Simulation summary

Task: estimate the HSE06 hybrid DFT result for TaNSe [No. 12].
Answer: mean distance between the selenium site and the 2 closest atoms 2.621 Å